First-principles data

Formula	Space group	System	Theory	Remark	Adsorption energy per H atom (against ½ H2, negative if bound, without zero-point energy) [eV]
iridium (Ir)	Fm-3m	unsupported 1.09-nm-thick nanosheet with (110) faces, made, slab of 8 atomic layers, ordered H adlayer (9.5 atoms/nm²) on the top surface	DFT (r2SCAN)	not checked against measurements; for the clean film: magnetic here, unlike the bulk, perhaps spuriously	-0.64